PBEsol on HSE06 geometries run on monoclinic hafnium oxide [P21/c], Al_Hf-Cu_i, charge -1, spin 1/2, about C1 symmetry, nucleus: Cu with 2 O at 1.92 to 1.95 Å, 1 Al at 2.53 Å and 3 Hf at 2.60 to 2.84 Å, part of the defect and with the most spin (remark: this charge is never the stable one) finished: net spin on the atom (in its Voronoi cell) = 0.247 electrons
PBEsol on HSE06 geometries run on 4H-silicon carbide, Mo_Si, 4H polytype, charge +1, spin 1/2, on the quasi-cubic site of Si, about Cs symmetry, nucleus: Mo with 4 C at 1.97 to 2.01 Å, part of the defect and with the most spin (remark: a mean over unlike nuclei or directions) finished: net spin on the atom (in its Voronoi cell) = 0.691 electrons
HSE06 run on diamond cubic Si [Fd-3m], B on Si's site next to Se on Si's site, charge 0, spin 1/2, about Cs symmetry, nucleus: Si with 4 Si at 2.36 Å, 5.85 Å from the atom with the most spin, mean of 4 alike (remark: probably depends on the cell's size) finished: net spin on the atom (in its Voronoi cell) = 0.006 electrons, net s spin on the atom (in its PAW sphere) = 0.002 electrons, net p spin on the atom (in its PAW sphere) = 0.001 electrons